| formula | symmetry | functional | calculated electronic band gap [eV] |
|---|---|---|---|
| Hf8Co4SnSb3 | Cm, No. 8 | HSE06 | 0.00 |